DFT results

Compound	Space group	System	Theory	Remark	Result
AlCr8Zr3	P3m1	point defect W_{Zr} (next to 12 Cr and 4 Zr), sublattice concentration 1/9	r²SCAN-L	-	density of states within about 0.4 eV of the Fermi level 0.988 states/eV per atom
Bi2AuTe	R-3m	neutral point defect Vac_{Te}, 28 atoms per supercell	PBEsol	-	density of states within about 0.4 eV of the Fermi level 0.521 states/eV per atom
Ti4Ba3O9	R-3m	-	WC	-	density of states within about 0.4 eV of the Fermi level 0.448 states/eV per atom; spin polarisation near the Fermi level 16.52 %; largest spin moment on one atom 0.637 μB
CaY2In9	P4/mmm	neutral In vacancy (site 2 of 4), 24-atom cell	rMS-RPBEl	doubtful	density of states within about 0.4 eV of the Fermi level 0.480 states/eV per atom
Heusler Co2FeGe	Fm-3m	point defect Sn_{Ge}, sublattice concentration 1/8	r2SCAN	-	density of states within about 0.4 eV of the Fermi level 0.248 states/eV per atom; spin polarisation near the Fermi level 20.02 %; net spin moment of the cell 48 μB; largest spin moment on one atom 3.159 μB
ordered TaW0.5Mo0.5P2	P-6m2	-	LDA	-	density of states within about 0.4 eV of the Fermi level 0.426 states/eV per atom
Al4Ga3MgBa2	P-4m2	neutral point defect Vac_{Al} (site 2 of 3), 30 atoms per supercell	r2SCAN	-	density of states within about 0.4 eV of the Fermi level 0.283 states/eV per atom
Al3FeSi2	I4cm	point defect Co_{Fe}, sublattice concentration 1/4	PBEsol	-	density of states within about 0.4 eV of the Fermi level 0.248 states/eV per atom
Ga11ZnTi4	P4mm	-	r2SCAN	-	density of states within about 0.4 eV of the Fermi level 0.287 states/eV per atom
Ta2Ru	Fmmm	-	r2SCAN	doubtful: the average over energy may be far from the value at the Fermi level itself, and can even change the other way	density of states within about 0.4 eV of the Fermi level 0.776 states/eV per atom
Ta2NbCN2	P3m1	Mo substituting for Nb, 1 in 4	MS0	-	density of states within about 0.4 eV of the Fermi level 0.361 states/eV per atom
Pt2ScY	Fm-3m	point defect Hf_{Sc}, sublattice concentration 1/8	r²SCAN+rVV10	-	density of states within about 0.4 eV of the Fermi level 0.559 states/eV per atom
MnFe15	Pm-3m	neutral Fe vacancy (site 2 of 4), 32-atom cell	PBEsol	-	density of states within about 0.4 eV of the Fermi level 1.070 states/eV per atom; spin polarisation near the Fermi level 30.56 %; net spin moment of the cell 62.82 μB; largest spin moment on one atom 2.234 μB
Al3AuNi4	P4/mmm	-	LDA	-	density of states within about 0.4 eV of the Fermi level 0.474 states/eV per atom
full-Heusler GaRu2V	-	-	LDA	-	density of states within about 0.4 eV of the Fermi level 0.362 states/eV per atom
RhRuHf2	Fm-3m	point defect Ag_{Rh}, sublattice concentration 1/8	optB88-vdW	-	density of states within about 0.4 eV of the Fermi level 0.714 states/eV per atom
Ru6TaHf5	Immm	neutral point defect Ru_{Hf} (site 2 of 3), 24 atoms per supercell	HSE06	-	density of states within about 0.4 eV of the Fermi level 0.348 states/eV per atom
PdTa2Ti5	Fmm2	neutral point defect Vac_{Ta}, 32 atoms per supercell	r2SCAN	-	density of states within about 0.4 eV of the Fermi level 1.292 states/eV per atom
Nb2TiSb	P42/mmc	point defect Sn_{Sb}, sublattice concentration 1/8	PBEsol	-	density of states within about 0.4 eV of the Fermi level 1.107 states/eV per atom
YbFe2Ge2	I4/mmm	-	rVV10	4f moments left out	density of states within about 0.4 eV of the Fermi level 0.819 states/eV per atom; spin polarisation near the Fermi level -32.13 %; largest spin moment on one atom 1.732 μB
GaRu4Sc5	P4/mmm	point defect Zn_{Ga}, sublattice concentration 1/4	PBEsol	-	density of states within about 0.4 eV of the Fermi level 0.708 states/eV per atom
Pd2Co3	P3m1	-	TM	-	density of states within about 0.4 eV of the Fermi level 0.902 states/eV per atom; spin polarisation near the Fermi level -62.21 %; largest spin moment on one atom 1.971 μB
V2Co2MgO8	C2/m	point defect Ge_{V}, sublattice concentration 1/4	PBEsol	-	density of states within about 0.4 eV of the Fermi level 0.497 states/eV per atom; spin polarisation near the Fermi level -72.44 %; net spin moment of the cell 12.99 μB; largest spin moment on one atom 2.631 μB
ordered InGaSn0.5Ge0.5Te3	Amm2	-	BEEF-vdW	-	density of states within about 0.4 eV of the Fermi level 0.453 states/eV per atom; energy of mixing from InGeGaTe3 and InSnGaTe3 in the I4mm structure 3.692 meV/atom
CaZnSi	P63/mmc	-	r2SCAN	-	density of states within about 0.4 eV of the Fermi level 0.233 states/eV per atom
PdCuIn4	I422	Au substituting for Pd, 25% Au	r2SCAN	-	density of states within about 0.4 eV of the Fermi level 0.368 states/eV per atom
ZnRh6Ir	P4/mmm	neutral point defect Vac_{Ir}, 32 atoms per supercell	PBEsol+SOC	-	density of states within about 0.4 eV of the Fermi level 1.136 states/eV per atom
delta1-molybdenum mononitride	-	point defect Sb_{Mo}, 12.5% Sb-doped	HSE06	-	density of states within about 0.4 eV of the Fermi level 0.361 states/eV per atom
CuTbSi	P63/mmc	neutral point defect Vac_{Cu}, 24 atoms per supercell	PBEsol	-	density of states within about 0.4 eV of the Fermi level 2.399 states/eV per atom; spin polarisation near the Fermi level -80.56 %; net spin moment of the cell 48.59 μB; largest spin moment on one atom 5.950 μB
Zn5Pt6Zr	C2/m	neutral point defect Zr_{Pt} (next to 4 Pt, 7 Zn and 1 Zr), 36 atoms per supercell	HSE06	-	density of states within about 0.4 eV of the Fermi level 0.241 states/eV per atom
Cr4MoSc	F-43m	-	HSE06	-	density of states within about 0.4 eV of the Fermi level 0.432 states/eV per atom; shear modulus (Hill average) 70.19 GPa; Young's modulus (Hill average) 191.4 GPa; elastic constant C11 295.0 GPa; elastic constant C12 202.5 GPa; elastic constant C44 92.84 GPa
Cr7Mo6	R-3m	point defect Hf_{Mo} (8-fold site), sublattice concentration 1/24	r²SCAN+SOC	-	density of states within about 0.4 eV of the Fermi level 1.017 states/eV per atom